First-principles data

[r2SCAN+D3(BJ)] HfNbPtS6 (P3m1), -3% biaxial strain in the (0001) plane: lattice strain Δd/d0 of the (0001) planes = 2.099 %
[r²SCAN] BaLa2Ir (R-3m), -0.5% biaxial strain in the (0001) plane: lattice strain Δd/d0 of the (0001) planes = 0.318 %
[GGA-PBEsol] GeBi2Se4 (R-3m), +0.8% biaxial strain in the (0001) plane: lattice strain Δd/d0 of the (0001) planes = -1.014 %
[r²SCAN] ReB3 (R-3m), -1.5% biaxial strain in the (0001) plane: lattice strain Δd/d0 of the (0001) planes = 1.256 %